Computed values

amorphous SiO2 surface with 4.1 OH groups per nm², band of the symmetric C-H stretch of CH3 bonded to N (2 modes per cell) at the reacting site before the step (O)2Hf(NEtMe)2* + H2O → (O)2Hf(NEtMe)(OH)* + HNEtMe (earlier: Hf(NEtMe)4 binds at O-H and loses NEtMe as HNEtMe, then the grafted group loses NEtMe as HNEtMe to another O-H), lateral cell size 1.5 nm²; DFT (PBEsol) (remark: such values missed their lab check in r2SCAN+rVV10; one small patch, and a learned potential made the glass); harmonic band position averaged over modes with intensities as weights: 2880 cm^-1
β-Si3N4(0001) with 6.0 NH2 and 6.0 NH per nm², band of the antisymmetric C-H stretch of CH3 bonded to N (one mode per cell) at the reacting site after the step N-Hf(NH2)(NEtMe)2* + NH3 → N-Hf(NH2)2(NEtMe)* + HNEtMe (earlier: Hf(NEtMe)4 binds at N-H and loses NEtMe as HNEtMe, then NH3 replaces the grafted group's NEtMe with NH2, releasing HNEtMe), 1.5 nm² cell; r²SCAN+rVV10 (remark: such values missed their lab check in r2SCAN+rVV10; the product may have lower forms); vibrational frequency in the harmonic approximation: 3079 cm^-1; 0→1 transition wavenumber (Morse oscillator estimate): 2950 cm^-1; harmonic wavenumber after deuteration (H → D): 2275 cm^-1
HfO2 (hafnia) (space group Pca21, No. 29), Si-on-Hf substitution neighboring a Si-on-Hf substitution, charge -2, C1 symmetry, local vibrational mode: the 3rd highest of 7; PBEsol at r²SCAN's lattice (remark: its lab check passed, but had no case like this); vibrational frequency in the harmonic approximation: 858 cm^-1
cubic boron arsenide (space group F-43m, No. 216), H at an interstitial site neighboring an As-site vacancy, charge +1, C3v symmetry, local vibrational mode: the highest of 3 found about its light atoms, mainly a stretch of B-H; RPBE at r²SCAN's lattice; harmonic vibrational frequency (64-site supercell, single k-point): 2424 cm^-1